Simulation summary

Within r2SCAN+rVV10, AuRb2 (10-13) (space group No. 164) is found to have a surface energy of 0.2 J/m².